According to r²SCAN-D4/SMD//B3LYP-D4, the aqueous oxidation of the Ge-Si bond of GeH(OH)2-SiH3 (a cluster model of SiGe) by ClO⁻ (3 further explicit waters, etchant at 1 mol/L, multistep oxidation) (remark: this method missed its lab check) has a ΔG(separated reactants → reactant complex) at 25 °C of 11.8 kJ mol⁻¹, a first transition-state free energy referenced to the reactants at infinite separation (silicon–oxygen bond formation, 25 °C) of 27.8 kJ mol⁻¹, a G_rel (intermediate, scissile bond intact, 25 °C, zero at separated reactants) of 13.3 kJ mol⁻¹, a Gibbs energy of the second transition state relative to the separated reactants (Ge-O forms, Ge-Si breaks and O-Cl breaks, 25 °C) of 13.2 kJ/mol and a G(product complex) − G(separated reactants) at 25 °C of -420.0 kJ mol⁻¹.

At the LC-ωPBE-D3(BJ)/SMD//B3LYP-D4 level, the wet chemical oxidation of the Ge-Si bond in SiGe (cluster model Ge(SiH3)2(OH)-SiH3) by aqueous H2SO5 (microsolvated by 3 additional waters, 1 M etchant with its components preassociated, oxidation in a single step) (remark: this method missed its lab check) shows a ΔG(separated reactants → reactant complex) at 25 °C of 8.1 kJ mol⁻¹, a TS free energy vs. isolated reactants (Ge-O and Si-O made, Ge-Si and O-O broken, with 2 H transfers) at 25 °C of 93.5 kJ mol⁻¹ and a G(product complex) − G(separated reactants) at 25 °C of -439.1 kJ mol⁻¹.

According to ωB97M-V/SMD//B3LYP-D4, the aqueous cleavage of the Si-N bond of Si(SiH3)3-NHSiH3 (a cluster model of silicon-rich nitride) by water (extra explicit H2O: 3, medium: pure water, mechanism: associative) (remark: this method missed its lab check) has a ΔG(separated reactants → reactant complex) at 25 °C of 22.3 kJ mol⁻¹, a free energy of the adduct intermediate relative to the isolated reactants at 25 °C of 102.3 kJ mol⁻¹ and a G(product complex) − G(separated reactants) at 25 °C of -0.7 kJ mol⁻¹.

According to ωB97M-V/SMD//B3LYP-D4, the aqueous cleavage of the Si-O bond of Si(OH)2F-OH by F⁻ with NH4⁺ (3 further explicit waters, etchant at 1 mol/L, its parts already together, associative path) (remark: this method missed its lab check) has a ΔG(separated reactants → reactant complex) at 25 °C of 3.8 kJ mol⁻¹, a first transition-state free energy referenced to the reactants at infinite separation (silicon–fluorine bond formation, 25 °C) of 22.2 kJ mol⁻¹, a Gibbs free energy at 25 °C of adduct intermediate Int1 referenced to the infinitely separated reactants of -3.3 kJ mol⁻¹, a G(TS3, Si-O breaking + H transfer) − G(separated reactants) at 25 °C of 46.8 kJ mol⁻¹ and a G(product complex) − G(separated reactants) at 25 °C of 14.6 kJ mol⁻¹.

According to LC-ωPBE-D3(BJ)/SMD//B3LYP-D4, the wet-etch reaction in which aqueous OH⁻ breaks the Ge-Ge bond of germanium modeled as a Ge(GeH3)2F-GeH3 cluster (with 3 extra explicit water molecules and 1 M etchant, via an associative route) (remark: this method missed its lab check) has a ΔG(separated reactants → reactant complex) at 25 °C of 26.4 kJ mol⁻¹, a Gibbs free energy at 25 °C of adduct intermediate Int1 referenced to the infinitely separated reactants of -7.7 kJ mol⁻¹, a free energy of intermediate 2, with the bond cleaved and a new group on the centre, relative to the isolated reactants at 25 °C of 77.8 kJ mol⁻¹, a free energy of the H-transfer transition state TS3 relative to the isolated reactants at 25 °C of 93.8 kJ mol⁻¹ and a G(product complex) − G(separated reactants) at 25 °C of 12.8 kJ mol⁻¹.

At the ωB97M-V/SMD//B3LYP-D4 level, splitting of Si(OH)3–CH3 (a cluster mimicking low-k organosilica) at the Si–C bond by OH⁻ under aqueous conditions (no explicit water beyond the model, etchant concentration 1 mol·L⁻¹, associative mechanism) (remark: this method missed its lab check; with so few waters the separated reactants lie too high, so the etchant seems too reactive) shows a ΔG(separated reactants → reactant complex) at 25 °C of -42.1 kJ mol⁻¹, a first transition-state free energy referenced to the reactants at infinite separation (silicon–oxygen bond formation, 25 °C) of 13.9 kJ mol⁻¹, a free energy of the adduct intermediate relative to the isolated reactants at 25 °C of -10.2 kJ mol⁻¹, a ΔG‡(TS2) with respect to the separated reactants for Si–C scission with H transfer at 25 °C of 69.2 kJ mol⁻¹ and a G(product complex) − G(separated reactants) at 25 °C of -127.0 kJ mol⁻¹.

According to PBE0-D3(BJ)/SMD//B3LYP-D4, the breaking of the Si-N bond by HF2⁻(aq) in SiN_x modeled as the cluster Si(OH)3-NH2 (with 6 extra explicit water molecules and 1 M etchant, via an associative route) (remark: this method missed its lab check) has a ΔG(separated reactants → reactant complex) at 25 °C of -9.2 kJ mol⁻¹, a first transition-state free energy referenced to the reactants at infinite separation (silicon–fluorine bond formation, 25 °C) of 24.7 kJ mol⁻¹, a free energy of the adduct intermediate relative to the isolated reactants at 25 °C of -26.4 kJ mol⁻¹, a free energy of the second transition state (Si–N bond breaking) relative to the isolated reactants at 25 °C of -17.9 kJ mol⁻¹ and a G(product complex) − G(separated reactants) at 25 °C of -49.6 kJ mol⁻¹.

At the ωB97M-V/C-PCM//B3LYP-D4 level, neutral Ti–O bond hydrolysis in Ti(OH)3–OTi(OH)3 (TiO2 cluster model) in water (hydrolysis in pure water, 3 additional explicit water molecules) (remark: this method missed its lab check; includes the metal's uptake of water; the metal may hold too few waters; forms with a further bridge, which can be much lower, were left out) shows a ΔG(separated reactants → reactant complex) at 25 °C of -14.8 kJ mol⁻¹ and a G(product complex) − G(separated reactants) at 25 °C of 32.5 kJ mol⁻¹.

At the ωB97M-V/C-PCM//B3LYP-D4 level, Si–O bond cleavage in the silicon oxynitride cluster model Si(NH2)3-OSiH3 by H3PO4 together with H3O⁺ in aqueous solution (associative route in 1 M pre-associated etchant with 3 extra explicit solvent waters) (remark: this method missed its lab check) shows a ΔG(separated reactants → reactant complex) at 25 °C of -23.2 kJ mol⁻¹, a first transition-state free energy referenced to the reactants at infinite separation (silicon–oxygen bond formation, 25 °C) of -3.0 kJ mol⁻¹, a Gibbs free energy at 25 °C of adduct intermediate Int1 referenced to the infinitely separated reactants of -98.3 kJ mol⁻¹, a Gibbs free energy of TS2 (2 H transfers) relative to the separated reactants at 25 °C of -65.1 kJ mol⁻¹, a ΔG of the second intermediate vs. separated reactants (adduct, 25 °C) of -78.9 kJ mol⁻¹ and a ΔG(TS3) vs. separated reactants (Si–O formation, H transfer, 25 °C) of -61.4 kJ mol⁻¹.

At the ωB97M-V/SMD//B3LYP-D4 level, the reaction in which H2O2 keeps its own O–O bond while splitting the Ga–O bond of Ga(OH)2(H2O)–OSi(OH)3 (a cluster model of gallium silicate) in water (plus 3 explicit H2O, etchant conc. 1 M, route beginning with attachment of the incoming group to the metal) (remark: this method missed its lab check; includes the metal's uptake of water; the metal may hold too few waters; forms with a further bridge, which can be much lower, were left out) shows a ΔG(separated reactants → reactant complex) at 25 °C of -8.5 kJ mol⁻¹, a first transition-state free energy referenced to the reactants at infinite separation (gallium–oxygen bond formation, 25 °C) of 10.8 kJ mol⁻¹, a relative free energy ΔG of IM1 at 25 °C (bond still intact, new ligand other than water at the metal centre, separated reactants taken as zero) of 2.4 kJ mol⁻¹, a Gibbs free energy of TS2 (2 H transfers) relative to the separated reactants at 25 °C of 18.1 kJ mol⁻¹, a second-intermediate free energy referenced to the free reactants (bond not yet broken, entering group other than water bonded to the metal, 25 °C) of -0.8 kJ mol⁻¹ and a Gibbs energy ΔG of transition state 3 (involving 2 hydrogen transfers) at 25 °C referenced to the reactants at infinite separation of 30.7 kJ mol⁻¹.

According to ωB97M-V/SMD//B3LYP-D4, the aqueous cleavage of the Si-O bond of Si(OH)3-OB(OH)3⁻ (a cluster model of borosilicate glass) by water (helped by NH3) (with 3 extra explicit water molecules and 1 M etchant, via an associative route) (remark: this method missed its lab check) has a ΔG(separated reactants → reactant complex) at 25 °C of 27.4 kJ mol⁻¹, a ΔG‡(TS1) vs. separated reactants (Si–O formation + H transfer, 25 °C) of 64.6 kJ mol⁻¹, a Gibbs free energy at 25 °C of adduct intermediate Int1 referenced to the infinitely separated reactants of 59.3 kJ mol⁻¹, a ΔG of the second intermediate vs. separated reactants (adduct, 25 °C) of 44.6 kJ mol⁻¹, a Gibbs free energy of TS3 (Si-O bond cleavage) relative to the separated reactants at 25 °C of 49.0 kJ mol⁻¹ and a G(product complex) − G(separated reactants) at 25 °C of 21.6 kJ mol⁻¹.

According to PBE0-D3(BJ)/SMD//B3LYP-D4, the Zr–O bond-breaking reaction in the etching of ZrO2 by aqueous HF2⁻ with NH4⁺, modeled by the Zr(OH)3-OZr(OH)3 cluster (via initial addition of the incoming ligand to the metal, 1 M etchant as a preformed complex, 3 added explicit waters) (remark: this method missed its lab check; includes the metal's uptake of water; the metal may hold too few waters; forms with a further bridge, which can be much lower, were left out) has a ΔG(separated reactants → reactant complex) at 25 °C of -51.0 kJ mol⁻¹, a first transition-state free energy referenced to the reactants at infinite separation (zirconium–fluorine bond formation, 25 °C) of -37.4 kJ mol⁻¹, a relative free energy ΔG of IM1 at 25 °C (bond still intact, new ligand other than water at the metal centre, separated reactants taken as zero) of -93.5 kJ mol⁻¹, a relative free energy of the second TS (reference: separated reactants), Zr–F bond forming as the Zr–O bond breaks, 25 °C of -55.6 kJ mol⁻¹, a second-intermediate free energy referenced to the free reactants (bond not yet broken, entering group other than water bonded to the metal, 25 °C) of -121.7 kJ mol⁻¹ and a Gibbs energy ΔG of transition state 3 (involving 2 hydrogen transfers) at 25 °C referenced to the reactants at infinite separation of -93.8 kJ mol⁻¹.